Calculated properties

compound, system, method, remark, result
low-density amorphous structure of InGaZnO4 at 5.53 grams per cubic centimetre, "Ga atom (bonded to 4 O; 3.45 Å from the defect) at an O vacancy holding two H (charge 0; as two H on metals; the missing O was bonded to 2 In and 1 Zn; nearest metals In at 2.0 Å, Zn at 2.1 Å, In at 2.1 Å, Zn at 3.6 Å and Zn at 3.6 Å)", HSE06 on r²SCAN geometries, such values missed their lab check; a learned potential made the glass, ⁷¹Ga NMR quadrupolar coupling parameter C_Q 18.0 MHz
amorphous Ga2O3, "Ga atom (bonded to 4 O at 1.82 to 1.94 Å), defect-free, quenched sample 1", r²SCAN, such values missed their lab check; a learned potential made the glass, ⁷¹Ga NMR quadrupolar coupling parameter C_Q 16.2 MHz; quadrupolar asymmetry 0.18